Simulation summary

At the PBEsol at r2SCAN's lattice level, Mg at the Zr position adjacent to N at the O position in baddeleyite (zirconia) (charge +3, at a 3-fold site of O, C1 symmetry, local vibrational mode: the 2nd highest of 3, mainly a stretch of O-N) (remark: its lab check passed, but had no case like this) shows a harmonic frequency ω of 1206 cm⁻¹.
According to rev-vdW-DF2//r2SCAN+rVV10, SiMe3Cl adsorbed on fluorinated wurtzite ZnO(0001), with 5.6 bridging F per nm² (coverage 0.92 per nm², intact) (remark: not checked against measurements; the slab has an unscreened polarization field; at best metastable, as a reacted form is lower in r2SCAN+rVV10; a bond of the surface opens) has an energy of adsorption, negative when adsorption is favorable of -0.82 eV.
According to rev-vdW-DF2, N2H4 on (CH3)3CN/Mo(110) at a precoverage of 2.9 (CH3)3CN/nm² (1.75 nm² cell) (remark: this method missed its lab check on clean surfaces; the clean surface's cell may differ in width) has an adsorption energy difference from the bare surface (positive if weaker) of 0.59 eV.
At the DD-RSH-CAM level, P at the O position in α-quartz silica (remark: this charge state isn't settled) shows a nearest-neighbour distance dNN of P (neighbour: O), charge +4 of 1.68 Å and a P off-site displacement, q = +4 of 1.45 Å.
At the DD-PBE0 level, interstitial H in amorphous In-Si-Zn oxide (In:Si:Zn = 3:1:2) (Fermi level at the conduction band minimum, against ½H2) (remark: a learned potential made the glass; not checked against measurements) shows a σEf at the most stable site, over samples, q = +1 of 0.11 eV and a standard deviation σ over samples of the formation energy E_f(q = -1) at each sample's most stable site, with q = -1 limited to hydride geometries of 0.25 eV.
According to transition-state theory on ωB97M-V//r2SCAN+rVV10, the reaction Mg(C5H5)2(g) → MgC5H5* + C5H5* (dissociative adsorption; MgC5H5 goes to the N atom and C5H5 to the Ga atom) at two top atoms that face each other across a trough (bare Ga and bare N) on adsorbate-free GaN(10-10) (1.32 nm² cell) (remark: r2SCAN+rVV10 missed its lab check on barriers; a higher saddle may lie on the way; a lower path may exist; crowded by its periodic images; the saddle covers only a later part of the step) has a common logarithm of the rate constant in s⁻¹ for going from the path's initial state over the barrier at 700 °C of 11.1, a common logarithm of the rate constant in s⁻¹ for going from the path's initial state over the barrier at 900 °C of 11.5 and a common logarithm of the rate constant in s⁻¹ for going from the path's initial state over the barrier at 1100 °C of 11.7.
According to RPBE, N diffusion along the Ir(111)/Si-terminated 3C-SiC(111) coincidence interface (matched at 4:3 surface cells, rotated by 30°, SiC strained by 1.9% and 1.9%) (remark: the same calculation in r2SCAN missed its lab check; an idealized interface) has a migration activation energy Em of the N interstitial along [-101] of 1.74 eV and a migration activation energy Em of the N interstitial along [1-21] of 1.74 eV.
According to harmonic transition-state theory on r2SCAN+rVV10//rev-vdW-DF2, the elementary step HCOOH* → COOH* + H* on the Ru(0001) surface precovered by 3.1 Me-amd nm⁻² (1.59 nm² cell, Me-amd: N,N'-dimethylacetamidinate) (remark: the same calculation in rev-vdW-DF2 missed its lab check on clean surfaces' barriers) has a lg(k_fwd/s⁻¹) at 200 °C of 11.2, a lg(k_fwd/s⁻¹) at 300 °C of 11.3, a lg(k_fwd/s⁻¹) at 400 °C of 11.3 and a log10 of the reverse reaction rate per site in s⁻¹ at unit coverages and 300 °C of 2.1.
According to optB88-vdW//PBE0-D3(BJ), the gas-phase reaction CH2CCHNH2 → CH2CCNH + H2 (remark: not checked against measurements) has a reaction enthalpy ΔrH at T = 298 K of 109.0 kJ mol⁻¹.
At the r2SCAN+rVV10 level, polar orthorhombic (Pca21) ZrO2 with Tm on 6.25% of the cation sites and compensating vacancies on 1.56% of the O sites (stress-free, one quasi-random Zr30Tm2O63 cell, single domain, axis 1 the long one and 3 along the polarization as counted from fluorite) (remark: not checked against measurements) shows a piezoelectric coefficient e33 of -1.47 C m⁻², a piezoelectric coefficient e31 of -1.23 C m⁻², a piezoelectric coefficient e32 of -1.76 C m⁻², a piezoelectric coefficient e15 of -0.17 C m⁻² and a piezoelectric coefficient e24 of 0.71 C m⁻².
At the CCSD(T)//ωB97X-D3(BJ) level, the gas-phase dissociative ionization e⁻ + InMe2(SiCl3) → InMe(SiCl3) + CH3⁺ + 2 e⁻ (remark: not checked against measurements) shows an Eth (thermochemical, 0 K) of 12.50 eV.
According to HISS, vacant O site in amorphous In–Ga–Zn oxide (In:Ga:Zn = 1:1:2) (162-atom sample no. 8, Fermi level at the conduction band minimum, against ½O2) (remark: a learned potential made the glass; not checked against measurements; corrected for the glass's own relaxation) has a minimum formation energy among the sites for charge +2 of 2.95 eV.
According to HSE06 on r2SCAN geometries, 30° Shockley partial dislocation with an He interstitial in silicon (Si) (Fd-3m, no. 227) (Burgers vector 1/6⟨112⟩, line along ⟨110⟩, glide plane (111), core structure: glide set, with its core atoms paired along the line, one defect per 15.4 Å of line) (remark: the same calculation in r2SCAN missed its lab check) has a defect–dislocation binding energy at EF = EV + 0.16 eV, positive for attraction of 0.68 eV and a defect–dislocation binding energy at EF = EV + 1.11 eV, positive for attraction of 0.68 eV.
At the PBE0-D3(BJ)/SMD//B3LYP-D4 level, the aqueous Si(OSiH3)2(OH)-OH + H3PO4 + H3O⁺ reaction (Si–O cleavage, SiO2 cluster model) (3 further explicit waters, etchant at 1 mol/L, its parts already together, associative path) (remark: this method missed its lab check; the change with temperature is unreliable) shows a base-10 logarithm of the per-bond Eyring rate in s⁻¹ at 80 °C and a pre-associated etchant concentration of 1 mol L⁻¹ of 0.4 and a base-10 logarithm of the per-bond Eyring rate in s⁻¹ at 160 °C and a pre-associated etchant concentration of 1 mol L⁻¹ of 0.7.
At the optB86b-vdW on r2SCAN geometries level, In in solid solution in zirconium nitride (ZrN) (Fm-3m, no. 225) (rich limits set by the pure elements or spontaneous vacancies, ignoring other compounds) (remark: not checked against measurements) shows a Q_int (equilibrium, Zr-rich, from the most stable site) of 9.87 eV and a Q_int (equilibrium, N-rich, from the most stable site) of 12.69 eV.
At the r2SCAN with semicore states level, an In atom (bonded to 6 O at 2.11 to 2.27 Å) in a-In2O3 (defect-free, quenched sample 5) (remark: such values missed their lab check, which had only other elements; a learned potential made the glass) shows a C_Q (e²qQ/h) of ¹¹⁵In of -150 MHz.
At the r2SCAN level, an H at an O vacancy site in amorphous In Sb oxide with In and Sb in the atomic ratio 5:1 (charge +1, with H bonded to Sb at 1.82 Å, In at 2.20 Å, In at 2.25 Å, and 2.51 Å from the nearest O) (remark: a learned potential made the glass; this method's wavenumbers just missed their lab check) shows a top harmonic frequency among the H vibrations of 1492 cm⁻¹ and a Bader charge of H of -0.46 e.
At the r2SCAN level, a Ga atom (with a share of the trapped electrons; neighbours O at 1.86, 1.90 and 1.91 Å; nearest metal Ga at 2.61 Å; 3.68 Å from the defect) at interstitial H (charge -1; as a hydroxyl; nearest metals Ga at 2.4 Å, Ga at 2.6 Å, Zn at 2.7 Å, Ga at 3.0 Å and Ga at 3.2 Å) in a-Ga-Zn-O (cation ratio Ga:Zn = 5:1) (remark: such values missed their lab check; a learned potential made the glass; metals trap two of the electrons; includes a lasting rearrangement of the glass) shows a ⁷¹Ga QCC (C_Q) of -24.1 MHz and an electric-field-gradient (EFG) asymmetry η of 0.38.
At the LDA level, tetragonal (P42/nmc) HfO2 with Sn on 6.25% of the cation sites (clamped to the polar phase's (001) plane at -2% biaxial strain, in its own lowest orientation, one quasi-random Hf30Sn2O64 cell) (remark: the same calculation in r2SCAN+rVV10 missed its lab check; the tetragonal cell is distorted, and is tetragonal only on average) shows a relative energy (polar Pca2_1 film = 0) of 57.4 meV per formula unit.
At the r2SCAN level, an O atom (bonded to 2 In and 2 Zn; 2.65 Å from the defect) at an O vacancy with one H 2.2 Å away (charge -1; as H on metal; the missing O was bonded to 2 In and 1 Zn; the metals nearest to the vacant site are In at 1.6 Å, In at 1.8 Å, Zn at 2.3 Å, In at 3.2 Å and In at 3.3 Å) in a-In-Zn-O (cation ratio In:Zn = 1:1) (remark: such values missed their lab check; a learned potential made the glass; the structure isn't a minimum in HSE06; it may ionize in a larger cell; metals trap two of the electrons, and in HSE06 such forms are almost never as stable as charge +1) shows an electric quadrupole coupling constant C_Q of the O-17 nucleus of -1.08 MHz and an electric-field-gradient (EFG) asymmetry η of 0.54.
At the DD-PBE0 on HSE06 geometries level, Ru at the Ti position in tetragonal strontium titanate (I4/mcm, no. 140) (charge +1, spin 3/2, about C1 symmetry, nucleus: O with 1 Ru at 1.91 Å, 1 Ti at 2.07 Å and 2 Sr at 2.66 to 2.74 Å, 1.91 Å from the atom with the most spin) (remark: some of the distortion may be the host's own) shows an isotropic hyperfine parameter a for ¹⁷O of -3.18 MHz, an axial component of the ¹⁷O hyperfine tensor, (A∥ − A_iso)/2 of 5.15 MHz, a ¹⁷O nuclear quadrupole coupling e²Qq/h of -4.29 MHz and an integrated spin magnetization in the atom's Voronoi volume of 0.176 electrons.
According to HSE06, Sr at the Hf position adjacent to Zr at the Hf position in monoclinic hafnium oxide (charge -1, spin 1/2, about C1 symmetry, nucleus: Hf with 7 O at 2.02 to 2.42 Å, 2.03 Å from the atom with the most spin) (remark: the isotropic part lacks core polarization) has a ¹⁷⁷Hf isotropic hyperfine parameter a_iso of -24.5 MHz and a ¹⁷⁷Hf anisotropic hyperfine parameter b (A∥ = a + 2b) of -0.90 MHz.
At the rev-vdW-DF2 level, CH3OH* → CH2OH* + H* on Ir(111) at a MeCp precoverage of 1.9 nm⁻² (1.61 nm² cell) shows a C-H separation at the saddle point for the dissociating bond of 1.53 Å, a ν_imag of the transition state (magnitude, slab frozen) of 754 cm⁻¹, a net Bader charge of the adsorbate at the transition state of 0.00 e and a zero-point vibrational energy correction to the forward reaction barrier of -0.12 eV.
According to TASK, an O vacancy with added H near the interface of SiO2 on the polar faces of GaN (1.2 Å into the amorphous SiO2 from interface 1, the Ga face, (0001), of GaN against SiO2) (remark: one site in one model; a metastable level in HSE06; includes a wider rearrangement of the stack; the same calculation in HSE06 missed its lab check) has an ε(+1/0) − E_VBM, GaN of 2.62 eV and an ε(0/-1) − E_VBM, GaN of 1.99 eV.